First-principles data

According to r2SCAN, tetragonal Nb5RuIr4 [P4/mmm] has an interband ε2 (3 eV) of 27 and an interband ε2 (5 eV) of 14. At the r2SCAN level, YNi2Ge [Pnma] shows a mean Bader basin volume (Y) of 14.8 Å³, a mean Bader basin volume (Ni) of 15.4 Å³ and a mean Bader basin volume (Ge) of 17.2 Å³. According to r2SCAN, orthorhombic YZn4Si2 [Cmmm] has an interband ε2 (0.5 eV) of 63, an interband ε2 (0.75 eV) of 54, an interband ε2 (1 eV) of 49, an interband ε2 (1.25 eV) of 44, an interband ε2 (1.5 eV) of 34 and an interband ε2 (2 eV) of 27. At the r2SCAN level, NaAtO3 [Pnma] shows a volume of 14.1 Å³/atom. According to r2SCAN+rVV10, hexagonal NaBa4Ge3S10Cl [P63] has a hole mass (in the ab plane) of 3.8 m_e and a hole mass (along c) of 10 m_e. At the r2SCAN level, Rb2Zr(AsO4)2 [P-3] shows an electrons per atom (filled shells, Rb 4p) of 6.0, a band centre from the valence band top (filled shells, Rb 4p) of -8.37 eV, an electrons per atom (filled shells, Zr 4d) of 1.7, a band centre from the valence band top (filled shells, Zr 4d) of -3.09 eV, an electrons per atom (filled shells, As 4s) of 0.5 and a band centre from the valence band top (filled shells, As 4s) of -7.74 eV. According to r2SCAN, monoclinic Sc6AsP5 [C2/m] has a mean Bader basin volume (Sc) of 10.6 Å³, a mean Bader basin volume (As) of 28.6 Å³ and a mean Bader basin volume (P) of 27.3 Å³. At the r2SCAN level, monoclinic LiAc2PdO6 [P21/c] shows a states at the Fermi level of 0.64 per eV per atom. At the r2SCAN+rVV10 level, rhombohedral K3Bi3USe8 [R-3m] shows an electron density of states mass of 5.5 m_e, an effective density of conduction states at 300 K of 3.2e+20 per cm³, a distance to the next conduction band of its spin of 0.01 eV, a hole mass of 16 m_e, a hole density of states mass of 9.9 m_e and an effective density of valence states at 300 K of 7.8e+20 per cm³. At the r2SCAN level, orthorhombic Ca2IrCu [Amm2] shows a width of hyperbolic range of 0.00 eV and a mean interband ε2 from 800 to 2500 nm of 30. According to r2SCAN, monoclinic CaNF [C2/m] has a gap slope with pressure of -32.0 meV/GPa, a calculated gap slope with log volume of 2.44 eV, a calculated least direct gap slope with log volume of 2.03 eV, a log moment slope with log volume of 0.28 and a hydrostatic bulk modulus of 76.1 GPa. According to r2SCAN, tetragonal VRuRh6 [P4/mmm] has a site moments (V) of 0.86 μB and a site moments (Ru) of 1.17 μB.